Computed values

compound; symmetry; system; method; remark; result
Al; Fm-3m; Zn migration by the vacancy mechanism, path: the lowest for long-range travel, on Al's site, paired with a vacancy of Al; DFT (PBEsol); "a rival form or path lies close; this method missed its lab check"; "ΔV_m (> 0 if the migration barrier rises under compression) 2.8 Å^3; rate of change of the diffusion barrier with equibiaxial tensile strain in the (111) plane, lowest value over orientations -22 meV/%; dE_m/dε for in-plane biaxial strain, (111) plane (ε > 0 in tension, max. over orientations) -2 meV/%; minimum strain derivative of the migration barrier over orientations, uniaxial stress along [100] (tensile strain positive) -40 meV/%; highest change in migration barrier per unit tensile strain over all orientations, uniaxial stress along [100] 13 meV/%"
α-alumina; R-3c, No. 167; v_Al-mediated Zn_Al diffusion, path: the lowest for long-range travel along one line, charge -4; HSE06 hybrid DFT; "the pair may not be bound; a rival form or path lies close; not checked against measurements"; "ΔV_m (> 0 if the migration barrier rises under compression) 4.4 Å^3; slope of migration energy vs. tensile biaxial strain in the (001) plane -148 meV/%; minimum strain derivative of the migration barrier over orientations, uniaxial stress along [100] (tensile strain positive) -151 meV/%; highest change in migration barrier per unit tensile strain over all orientations, uniaxial stress along [100] 32 meV/%"
monoclinic hafnium oxide; -; Br diffusing interstitially, path: the lowest for long-range travel within one plane, charge +1; r2SCAN meta-GGA; "a rival form or path lies close; not checked against measurements"; "ΔV_m (> 0 if the migration barrier rises under compression) 3.9 Å^3; slope of migration energy vs. tensile biaxial strain in the (001) plane -210 meV/%; strain derivative of the migration barrier for uniaxial stress along [100] (tensile strain positive) 3 meV/%"
diamond-cubic germanium; -; Hf diffusing interstitially, path: the lowest for long-range travel, charge +2; r2SCAN meta-GGA; this method missed its lab check; "ΔV_m (> 0 if the migration barrier rises under compression) 12.7 Å^3; slope of migration energy vs. tensile biaxial strain in the (001) plane -74 meV/%; minimum strain derivative of the migration barrier over orientations, uniaxial stress along [110] (tensile strain positive) -42 meV/%; highest change in migration barrier per unit tensile strain over all orientations, uniaxial stress along [110] -30 meV/%"
bcc molybdenum; -; v_Mo-mediated Re_Mo diffusion, path: the lowest for long-range travel; r2SCAN meta-GGA; "a rival form or path lies close; the same calculation in PBEsol missed its lab check"; "ΔV_m (> 0 if the migration barrier rises under compression) 0.3 Å^3; rate of change of the diffusion barrier with equibiaxial tensile strain in the (110) plane, lowest value over orientations -26 meV/%; dE_m/dε for in-plane biaxial strain, (110) plane (ε > 0 in tension, max. over orientations) 16 meV/%; strain derivative of the migration barrier for uniaxial stress along [100] (tensile strain positive) -2 meV/%"
cubic diamond (carbon); -; As diffusing interstitially, path: the lowest for long-range travel, charge +1; HSE06 hybrid DFT; "a change of spin could lower the barrier; the same calculation in r2SCAN missed its lab check"; "ΔV_m (> 0 if the migration barrier rises under compression) 0.6 Å^3; rate of change of the diffusion barrier with equibiaxial tensile strain in the (001) plane, lowest value over orientations -285 meV/%; dE_m/dε for in-plane biaxial strain, (001) plane (ε > 0 in tension, max. over orientations) 217 meV/%; minimum strain derivative of the migration barrier over orientations, uniaxial stress along [110] (tensile strain positive) -144 meV/%; highest change in migration barrier per unit tensile strain over all orientations, uniaxial stress along [110] 124 meV/%"
monoclinic HZO; Pc, No. 7; C diffusing interstitially, an ordered alloy, path: the lowest for long-range travel along one line, charge +4; r2SCAN meta-GGA; "a rival form or path lies close; not checked against measurements"; "ΔV_m (> 0 if the migration barrier rises under compression) -3.2 Å^3; slope of migration energy vs. tensile biaxial strain in the (001) plane 34 meV/%; strain derivative of the migration barrier for uniaxial stress along [100] (tensile strain positive) 28 meV/%"
4H-silicon carbide; -; v_Si-mediated Ga_Si diffusion, path: the lowest for long-range travel within one plane, charge -1; HSE06 hybrid DFT; "a rival form or path lies close; the pair may not be bound; not checked against measurements"; ΔV_m (> 0 if the migration barrier rises under compression) 11.0 Å^3
c-indium oxide; -; v_In-mediated Ca_In diffusion, path: the lowest for long-range travel, charge -4; r2SCAN meta-GGA; "the pair may not be bound; a rival form or path lies close; not checked against measurements"; "ΔV_m (> 0 if the migration barrier rises under compression) -0.4 Å^3; rate of change of the diffusion barrier with equibiaxial tensile strain in the (001) plane, lowest value over orientations -69 meV/%; dE_m/dε for in-plane biaxial strain, (001) plane (ε > 0 in tension, max. over orientations) 105 meV/%; minimum strain derivative of the migration barrier over orientations, uniaxial stress along [110] (tensile strain positive) -40 meV/%; highest change in migration barrier per unit tensile strain over all orientations, uniaxial stress along [110] 99 meV/%"
rock-salt magnesium oxide; -; Ag diffusing interstitially, path: the lowest for long-range travel, charge +1; r2SCAN meta-GGA; "a rival form or path lies close; not checked against measurements"; "ΔV_m (> 0 if the migration barrier rises under compression) 0.0 Å^3; rate of change of the diffusion barrier with equibiaxial tensile strain in the (001) plane, lowest value over orientations -292 meV/%; dE_m/dε for in-plane biaxial strain, (001) plane (ε > 0 in tension, max. over orientations) 146 meV/%; minimum strain derivative of the migration barrier over orientations, uniaxial stress along [110] (tensile strain positive) -163 meV/%; highest change in migration barrier per unit tensile strain over all orientations, uniaxial stress along [110] 69 meV/%"
diamond cubic silicon; Fd-3m, No. 227; v_Si-mediated Ga_Si diffusion, path: the lowest for long-range travel, charge -1; DD-r²SCAN; the same calculation in r2SCAN missed its lab check; "ΔV_m (> 0 if the migration barrier rises under compression) -14.2 Å^3; rate of change of the diffusion barrier with equibiaxial tensile strain in the (001) plane, lowest value over orientations 109 meV/%; dE_m/dε for in-plane biaxial strain, (001) plane (ε > 0 in tension, max. over orientations) 114 meV/%; minimum strain derivative of the migration barrier over orientations, uniaxial stress along [110] (tensile strain positive) -17 meV/%; highest change in migration barrier per unit tensile strain over all orientations, uniaxial stress along [110] 123 meV/%"
monoclinic zirconia; P21/c, No. 14; H diffusing interstitially, path: the lowest for long-range travel within one plane, charge +1; DFT (PBEsol); "a rival form or path lies close; not checked against measurements"; "ΔV_m (> 0 if the migration barrier rises under compression) 1.5 Å^3; slope of migration energy vs. tensile biaxial strain in the (001) plane -6 meV/%; strain derivative of the migration barrier for uniaxial stress along [100] (tensile strain positive) 3 meV/%"